Computed values

With RPBE, we obtain for H impurity at the bcc W Σ7 (321)[-111] symmetric tilt GB (Γ = 1/0.94 atoms/nm²) (remark: the same calculation in r2SCAN missed its lab check) a segregation energy from interstitial solution in bulk tungsten to the energetically most favourable site (negative if bound) of -0.96 eV.